MnIn2Br4 (space group Fddd)
functional: r2SCAN+U+rVV10
net magnetization: 0.0 μ_B/atom

NiCl2·2H2O (space group C2/m)
functional: r2SCAN+U+rVV10
net magnetization: 0.0 μ_B/atom

Fr2MoF6 (space group I4/mmm)
functional: r2SCAN+U
net magnetization: 0.2 μ_B/atom

BaPaS3 (space group Pnma)
functional: r2SCAN+rVV10
net magnetization: 0.0 μ_B/atom

K3Ca2NpO6 (space group C2/m)
functional: r2SCAN+U
net magnetization: 0.2 μ_B/atom

Ba4Ag2Ga (space group R-3m)
functional: r2SCAN
net magnetization: 0.1 μ_B/atom

MgHfTi (space group P4/nmm)
functional: r2SCAN
net magnetization: 0.0 μ_B/atom

Rh2CrGa (space group Fm-3m)
functional: r2SCAN
net magnetization: 0.0 μ_B/atom

Ba2BiTcO6 (space group I4/m)
functional: r2SCAN
net magnetization: 0.0 μ_B/atom

Cu9Ti2O6(B2O5)2(BO3)2 (space group P-1)
functional: r2SCAN
net magnetization: 0.0 μ_B/atom

LaEu3V4O16 (space group C222)
functional: r2SCAN
net magnetization: 0.8 μ_B/atom

Ti3Mn2Co (space group P4/mmm)
functional: r2SCAN
net magnetization: 0.1 μ_B/atom

FePt2Zn (space group P4/mmm)
functional: r2SCAN
net magnetization: 0.9 μ_B/atom

LaPuO2I2 (space group P4mm)
functional: r2SCAN+rVV10
net magnetization: 0.0 μ_B/atom

La5Si2As2 (space group Cmce)
functional: r2SCAN+rVV10
net magnetization: 0.1 μ_B/atom

Ce5Si3 (space group I4/mcm)
functional: r2SCAN
net magnetization: 0.9 μ_B/atom